[HSE06] Sr2Pt2InSi (strontium platinum indium silicide) in No. 99 (remark: without LO-TO splitting): highest Γ-point phonon frequency = 262 1/cm